Computed values

Within r²SCAN+rVV10 with independent particles and HSE06's gap, at 589 nm, Ag3TaTe2Se2 [Cmm2] is found to have an optical birefringence at λ = 589 nm (provided ħω is below the direct bandgap) of 0.148 and a sub-direct-gap refractive index n(589 nm) of 2.91.
ZnGaPS [R3m] was studied in r²SCAN with independent particles and HSE06's gap, at 589 nm, where its optical birefringence at λ = 589 nm (provided ħω is below the direct bandgap) equals 0.057 and its sub-direct-gap refractive index n(589 nm) equals 2.79.